Computed values

Task: estimate the transition-state theory on optB88-vdW//r2SCAN+rVV10 result for Si2H6 adsorbed on dried a-SiO2 with strained, exposed Si sites and 1.4 free OH/nm² (10 Pa gas pressure, 1.45 nm² cell) (remark: not checked against measurements; a lower, reacted state exists; one patch of a glass that a learned potential made; the slab has a lower form).
Answer: log10(equilibrium coverage) of the molecularly adsorbed species at 250 °C, as a fraction of sites and with reactions neglected -5.7